compound; space group; method; formation energy [eV per atom]; measured
rhombohedral TiAlO₃; No. 160; PBEsol; -2.62; -
CdGeP2; Amm2; PBEsol; 0.02; CdGeP2 (I-42d): formation enthalpy -97.2 kJ/mol, or -0.252 eV/atom
monoclinic Cs₂PbHfSe₄; No. 10; PBEsol; -1.11; -
triclinic AlSbSSe₃; No. 1; PBEsol; -0.34; -